{"formula": "ordered Hf₀.₅Zr₀.₅O₂", "sg": "Pban", "case": "hafnium-site yttrium, 1 in 4", "xc": "PBEsol", "total spin moment m_s of the cell [μB]": 0.977, "largest on-site spin moment [μB]": 0.064}
{"formula": "gamma-HMnO₂", "sg": "P2₁/c", "case": "oxygen-site chlorine (3-fold site), 1 in 16", "xc": "PBE+U", "total spin moment m_s of the cell [μB]": 1, "largest on-site spin moment [μB]": 4.537}
{"formula": "WMoSe4", "sg": "P-6m2", "case": "neutral Se-on-Mo antisite, 24-atom cell", "xc": "PBE+D3(BJ)", "remark": "doubtful: the moment doesn't fit the electron count, so bands are partly filled on this k-mesh", "total spin moment m_s of the cell [μB]": 0.625, "largest on-site spin moment [μB]": 0.208}
{"formula": "ordered MoS₁.₅Te₀.₅", "sg": "P3m1", "case": "neutral molybdenum vacancy defect (next to 3 S and 3 Te), 24-atom cell", "xc": "LDA", "remark": "doubtful", "total spin moment m_s of the cell [μB]": 0.000}
{"formula": "CdZn₂Se₃ (cadmium zinc selenide)", "sg": "P3m1", "case": "neutral cadmium vacancy defect, 24-atom cell", "xc": "HSE06", "remark": "doubtful", "total spin moment m_s of the cell [μB]": 1.999}
{"formula": "K4Ta2Sb2O11N", "sg": "Amm2", "case": "close pair", "xc": "r²SCAN", "total spin moment m_s of the cell [μB]": 2, "largest on-site spin moment [μB]": 0.706}
{"formula": "In2GaAlO6", "sg": "P-6m2", "case": "Cd substituting for Ga, 1 in 4", "xc": "PBE", "total spin moment m_s of the cell [μB]": 0.986, "largest on-site spin moment [μB]": 0.180}
{"formula": "Ga₆PAs₅", "sg": "P3m1", "case": "neutral arsenic vacancy defect (site 2 of 5), 36-atom cell", "xc": "LDA", "remark": "doubtful", "total spin moment m_s of the cell [μB]": 0.059, "largest on-site spin moment [μB]": 0.012}
{"formula": "YScInN3", "sg": "Imm2", "case": "Hg substituting for In, under -1% of biaxial strain in the (100) plane, 1 in 5", "xc": "PBE", "remark": "doubtful: the moment doesn't fit the electron count, so bands are partly filled on this k-mesh", "total spin moment m_s of the cell [μB]": 0.756, "largest on-site spin moment [μB]": 0.083}
{"formula": "Bi₂Te₂Se", "case": "neutral bismuth on the selenium site in a sheet, 35-atom cell", "xc": "PBE", "remark": "doubtful: the moment doesn't fit the electron count, so bands are partly filled on this k-mesh", "total spin moment m_s of the cell [μB]": 0.500, "largest on-site spin moment [μB]": 0.065}
{"formula": "In₂GaPAs₂", "sg": "Imm2", "case": "indium-site cadmium (next to 4 As), 1 in 10", "xc": "PBEsol", "remark": "doubtful", "total spin moment m_s of the cell [μB]": 0.188, "largest on-site spin moment [μB]": 0.014}
{"formula": "Si₂GeO₆", "sg": "C2", "case": "germanium-site aluminum, 1 in 4", "xc": "PBE", "total spin moment m_s of the cell [μB]": 1, "largest on-site spin moment [μB]": 0.138}